DFT results

Re on ZnTe(110) was studied in r²SCAN with HSE06 band edges (remark: this method failed a lab check: a barrier's change between two contacts on one III–V crystal; this method failed a lab check: a barrier's change between two nitrides or other such compounds on Si or Ge), where its φBn equals 1.26 eV and its φBp equals 0.699 eV. Within DD-RSH-CAM with spin-orbit coupling, rock-salt zinc monoxide (space group Fm3̄m) is found to have a calculated DD-RSH-CAM Eg(min. direct) − Eg(fundamental) of 0.91 eV. Within r²SCAN+rVV10, cubic Mo₃Ge(100)/SiO₂(001) [P4₁2₁2] is found to have a shortest distance across the interface of 2.15 angstrom and an interface dipole potential step ΔV of -2.23 eV. a film of hexagonal WS₂(0001) on rhombohedral Al₂O₃(0001), lattice match 2 was studied in r²SCAN+rVV10 with HSE06 band edges, where its valence band step from Al₂O₃ to WS₂ equals 1.68 eV and its conduction band step from Al₂O₃ to WS₂ equals -5.01 eV.